Computed values

formula & symmetry & method & result \\
\hline
B2 Os3 Y1 & P6/mmm & DFT-PBE & density 13.97 g/cm³; energy above competing phases 60 meV/atom; cohesive energy 7.31 eV/atom; states at Fermi level 0.48 per eV per atom \\
cadmium pyrovanadate (Cd$_{2}$V$_{2}$O$_{7}$) & Fd$\bar{3}$m & r2SCAN+rVV10 & density 6.01 g/cm³; energy above competing phases 81 meV/atom; cohesive energy 5.07 eV/atom \\
Ga1 Mg2 O6 Ta1 & R3 & r2SCAN+rVV10 & density 6.36 g/cm³; cohesive energy 6.08 eV/atom \\
Co1 Ga1 Y1 & Pnma & DFT-r2SCAN & density 6.62 g/cm³; energy above competing phases 52 meV/atom; cohesive energy 4.35 eV/atom; states at Fermi level 0.59 per eV per atom \\
B2 YCu & - & DFT-r2SCAN & density 6.10 g/cm³; energy above competing phases 21 meV/atom; cohesive energy 4.23 eV/atom; states at Fermi level 0.53 per eV per atom \\
KBi2CuTe4 & P2/m & DFT-r2SCAN & density 6.31 g/cm³; energy above competing phases 31 meV/atom; cohesive energy 2.73 eV/atom \\
Pb8Zn3F22 & P1 & DFT-r2SCAN & density 7.80 g/cm³; energy above competing phases 5 meV/atom; cohesive energy 3.97 eV/atom \\
Br6 Mg1 Na1 Sc1 & Fdd2 & r2SCAN+rVV10 & density 3.70 g/cm³; energy above competing phases 19 meV/atom; cohesive energy 3.60 eV/atom \\